Computed values

According to PBEsol+D3, a neutral Sb vacancy (next to 1 Al, 2 Ga and 1 In) in InGa4AlSb6 in P2 (24-atom cell, from the pure elements) (remark: doubtful: it includes the strain energy of another functional's geometry) has a formation energy of 2.54 eV.
According to optB88-vdW, a neutral titanium vacancy (V_Ti) in Sr₃Ti₂AlO₉ in P3̄m1 (supercell of 45 atoms) has a density of states within about 0.4 eV of the Fermi level of 0.670 states/eV per atom.
According to DFT-LDA, a lead-on-platinum substitution (Pb_Pt) in fluorite-type PtSn₂ (substituted fraction x = 1/8) (remark: doubtful: it includes the strain energy of another functional's geometry) has a substitution energy of 3.17 eV.
At the DFT (PBEsol) level, YNi₂Cu in R3̄m shows a formation energy of -0.26 eV per atom.
At the PET-OMat-S (machine-learned potential) level, Lu₂S₂Te in Immm shows a bulk modulus of 49 GPa.
At the HSE06 hybrid DFT level, Sc₂Hf₃NbN₆ in C2/m shows a density of states within about 0.4 eV of the Fermi level of 0.206 states/eV per atom.
According to r²SCAN+SOC, a neutral sulfur vacancy (V_S) (site 1 of 3) in Cd₄HgS₃Te₂ in Cm (30-site supercell, all Δμ = 0 relative to the elemental phases) (remark: doubtful: it includes the strain energy of another functional's geometry) has a formation energy of 3.05 eV.
According to r2SCAN meta-GGA, a gallium-on-nitrogen substitution (Ga_N) in AgBC₄N₄ in P4̄3m (substituted fraction x = 1/16) has a net spin moment of the cell of 2 μB and a largest spin moment on one atom of 0.809 μB.
At the r2SCAN meta-GGA level, a phosphorus-on-nitrogen substitution (P_N) in K₃N in P6₃/mcm (25% P substitution) shows a lattice constant a of 7.709 Å, a lattice constant c of 7.685 Å, a mean distance from the doped site to its 6 nearest neighbours of 3.127 Å and a change in volume per atom of 5.492 %.
According to OFR2, a neutral K vacancy in K2AuBr4 in P4/mmm (28-atom cell) has a density of states within about 0.4 eV of the Fermi level of 0.323 states/eV per atom.
According to DFT (PBEsol), Mn₄Ni₅PdCu₂ in I4mm has a formation energy of 0.01 eV per atom.
According to PET-OMat-S (machine-learned potential), Sc2Ga3AlN6 in Cmmm (remark: without LO-TO splitting) has a highest zone-center phonon of 701 cm⁻¹.
At the DFT (PBEsol) level, the (1 0 0) CoSn₄ surface in P4/nbm (9.3 Å slab) shows a work function of 4.27 eV.
According to r2SCAN meta-GGA, neutral boron on the nickel site (B_Ni) in Ni₆BSn₂ in Fm3̄m (36-site supercell, all Δμ = 0 relative to the elemental phases) has a formation energy of 1.24 eV.
According to DFT (PBEsol), a neutral platinum vacancy (V_Pt) in TaFePt₂ in P4/mmm (supercell of 32 atoms) has a mean outward shift of the defect site's first shell of neighbours of -0.057 Å and a largest shift of a host atom of 0.111 Å.
At the vdW-DF-C09 level, a scandium-on-zirconium substitution (Sc_Zr) in ZrTe₅ in Cmcm (substituted fraction x = 1/6) (remark: doubtful: it includes the strain energy of another functional's geometry) shows a substitution energy of 0.03 eV.
According to HSE06 hybrid DFT, the (112̄0) BaGeOsO₆ surface in P312 (5.2 Å slab) has a calculated band gap of 3.46 eV.
At the r2SCAN meta-GGA level, a gallium-on-germanium substitution (Ga_Ge) (4-fold site) in Sr₂MgRh₄Ge₃ in C222 (substituted fraction x = 1/9) shows a density of states within about 0.4 eV of the Fermi level of 0.388 states/eV per atom.
At the SOGGA11-X level, K₄Re₂OCl₁₀ in Fmmm (remark: not the ground state; doubtful: a hybrid seldom loses a moment, so this one has probably kept a false state from its start) shows a calculated widest gap near the Fermi level of 4.721 eV, a calculated gap between filled and empty levels of 4.721 eV and a largest spin moment on one atom of 0.000 μB.
According to vdW-DF-cx, a lead-on-molybdenum substitution (Pb_Mo) (14-fold site) in Mo₄Cr₃ in Cmmm (substituted fraction x = 1/16) has a density of states within about 0.4 eV of the Fermi level of 0.972 states/eV per atom.
At the TASK level, a bismuth-on-tellurium substitution (Bi_Te) in Mo₂SSe₂Te in P3m1 (substituted fraction x = 1/4) (remark: doubtful: the moment doesn't fit the electron count, so bands are partly filled on this k-mesh) shows a net spin moment of the cell of 0.750 μB and a largest spin moment on one atom of 0.128 μB.
At the r2SCAN meta-GGA level, neutral helium in an interstitial position (Heᵢ) in RaSnF₆ in R3̄ (supercell of 24 atoms) shows a calculated widest gap near the Fermi level of 6.352 eV and a calculated gap between filled and empty levels of 6.352 eV.
According to rSCAN, Ge₂Bi₂Se₅ in P3̄m1 (remark: doubtful: it includes the strain energy of another functional's geometry) has a formation energy of -0.30 eV per atom.
At the HISS level, Cd substituting for Zn (6-fold site) in ScZn2 in P63/mmc (1 in 24) shows a density of states within about 0.4 eV of the Fermi level of 0.505 states/eV per atom.
At the EAM (force field) level, Ta₂W₃Mo₄ in P3̄m1 (remark: without LO-TO splitting) shows a highest zone-center phonon of 246 cm⁻¹.
According to HSEsol, Hf2NbAl in Cmcm has a density of states within about 0.2 eV of the Fermi level of 0.577 states/eV per atom.
At the TM level, a neutral tellurium vacancy (V_Te) (site 2 of 4) in Ge₃Sb₂Se₂Te₄ in Cm (supercell of 33 atoms) shows a calculated gap between filled and empty levels of 0.000 eV.
According to OFR2, neutral niobium on the molybdenum site (Nb_Mo) in Ti₄NbMo₃C₄ in R3m (supercell of 24 atoms) has a density of states within about 0.4 eV of the Fermi level of 0.777 states/eV per atom.
At the DFT (PBEsol) level, neutral oxygen in an interstitial position (Oᵢ) in Ga₇AlAs₂Sb₆ in Cm (32-site supercell, all Δμ = 0 relative to the elemental phases) shows a formation energy of -2.00 eV.
According to HSE06 hybrid DFT, a neutral gold vacancy (V_Au) (5-fold site) in Ba₂PdAu₃Zn₄ in P4̄m2 (30-site supercell, all Δμ = 0 relative to the elemental phases) (remark: doubtful: it includes the strain energy of another functional's geometry) has a formation energy of 1.38 eV.
According to DFT (PBEsol), the (11-20) surface of Fe2CoNi3 in P-3m1 (4.9 Å film) has a mean distance to the nearest neighbour of 2.374 Å, a distance between the film's outermost nuclei of 3.661 Å and a shortest distance between two atoms of 2.336 Å.
According to HISS, a platinum-on-yttrium substitution (Pt_Y) in CrB-type YSi (25% Pt substitution) has a density of states within about 0.4 eV of the Fermi level of 0.390 states/eV per atom.